Simulation summary

- pyridine adsorbed on bare rutile GeO2(110), coverage 0.93 per nm², intact: RPBE-D3//r2SCAN+rVV10 (remark: depends on the slab's thickness) adsorption energy (negative if bound) -1.58 eV
- amorphous SiO2 with 4.1 OH per nm², band of the antisymmetric Hf-O stretch of OH bonded to Hf (mixed with the motion of the slab's own bonds; one mode per cell) at the reacting site before the step O-H* + O-Hf(OH)3* → (O)2Hf(OH)2* + H2O (earlier: HfCl4 binds at O-H and loses Cl as HCl, then H2O replaces the grafted group's Cl with OH, releasing HCl (three times)), 1.5 nm² cell: rev-vdW-DF2 (remark: not checked against measurements; one small patch, and a learned potential made the glass; less sure, as it couples to atoms that were held) infrared intensity (per cell, field normal to the surface) 7.8 km/mol
- In atom inserted into amorphous Zr2Al2O7, charge +3, Fermi level at mid-gap, mean over cells' lowest sites: r2SCAN (remark: not checked against measurements; a learned potential made the glass) solution energy (against bulk In) 0.50 eV, solution energy (against a free In atom) -1.89 eV
- ScF3(100) at its fivefold site, reaction Sc(SCH3)2* + F* + CH3SH(g) → Sc(SCH3)3* + HF(g) at a top Sc atom (originally bonded to 5 F), 1.62 nm² cell: r2SCAN+rVV10 (remark: not checked against measurements; a state may be metastable; includes a rearrangement of the surface) reaction energy of the ligand's uptake 0.98 eV
- NbC (niobium carbide) in Fm-3m, substitutional Si on the Nb site, rich limits set by the pure elements or spontaneous vacancies, ignoring other compounds: optB86b-vdW on r2SCAN geometries (remark: not checked against measurements) solution energy (Nb-rich, Si from bulk Si) 2.15 eV, solution energy (C-rich, Si from bulk Si) 2.03 eV
- Ga-Zn-O in the amorphous phase (Ga:Zn at. ratio 1:2), Zn atom (neighbours O at 1.93, 1.96 and 2.03 Å; H at 1.60 Å; nearest metal Zn at 2.91 Å; 1.6 Å from the defect) at an O vacancy holding two H (charge 0; as two H on metals; the missing O was bonded to 4 Zn; nearest metals Zn at 1.6 Å, Zn at 1.8 Å, Zn at 2.3 Å, Zn at 2.6 Å and Zn at 3.4 Å): HSE06 on r2SCAN geometries (remark: such values missed their lab check; a learned potential made the glass) quadrupole coupling C_Q of ⁶⁷Zn 28.1 MHz, field-gradient asymmetry η 0.19
- Ga-Zn-O in the amorphous phase (Ga:Zn at. ratio 5:1), O atom (neighbours Ga at 1.79 Å (which has 3 O), Ga at 2.02 Å (5 O), Ga at 2.16 Å (5 O); 3.0 Å from the defect) at an O vacancy (charge +1; the missing O was bonded to 3 Ga; nearest metals Ga at 1.5 Å, Ga at 1.7 Å, Ga at 3.0 Å, Ga at 3.2 Å and Ga at 3.6 Å): HSE06 on r2SCAN geometries (remark: not checked against measurements; a learned potential made the glass; this form is never the stable one in HSE06) isotropic ¹⁷O hyperfine coupling -24.1 MHz, principal ¹⁷O hyperfine value (smallest in size) -9.4 MHz, principal ¹⁷O hyperfine value (middle in size) -10.7 MHz, principal ¹⁷O hyperfine value (largest in size) -52.3 MHz
- gas-phase reaction MoH2Cp2 + cyclo[NHSiH2NHSiH2] → MoH(NHSiH2NHSiH3)Cp2, second reactant: a molecular model of a silazane ring of two Si; surface modeled: silicon nitride: r2SCAN-D4//ωB97X-D3(BJ) (remark: not checked against measurements; a structure keeps a stray imaginary mode) reaction enthalpy at 298 K -3.9 kJ/mol
- an N vacancy with added H and F near the interface of Si3N4 on Si(001), 0.1 Å into the Si from interface 1: HSE06 (remark: one site in one model; this method missed its lab check) isotropic Si-29 hyperfine coupling of the atom with the most spin (charge state 0) -245.0 MHz
- am-Ga2O3, O atom (bonded to 3 Ga; 2.63 Å from the defect) at an O vacancy (charge +2; the missing O was bonded to 3 Ga; nearest metals Ga at 2.0 Å, Ga at 2.2 Å, Ga at 2.6 Å, Ga at 3.1 Å and Ga at 3.4 Å): LAK on r2SCAN geometries (remark: such values missed their lab check; a learned potential made the glass) quadrupole coupling C_Q of ¹⁷O 5.87 MHz
- a free-standing (011) film of 8 cation layers cut from non-polar orthorhombic (Pbcn) ZrO2, indexed on a 5.0 × 5.6 × 5.2 Å cell, bare: HSE06 on r2SCAN+rVV10 geometries (remark: not checked against measurements; the Pbcn crystal isn't quite a minimum; it may have no barrier to the lower form; only metastable; the k-mesh can miss a band edge) electron affinity (from the bulk band edge, mean of both faces) 0.80 eV
- polar o-HfO2 co-doped on the cation sublattice with La (6.25%) and V (6.25%), stress-free, one quasi-random Hf28La2V2O64 cell, single domain, axis 1 the long one and 3 along the polarization as counted from fluorite: r2SCAN+rVV10 (remark: not checked against measurements) elastic constant C44 76 GPa, elastic constant C55 62 GPa, elastic constant C66 87 GPa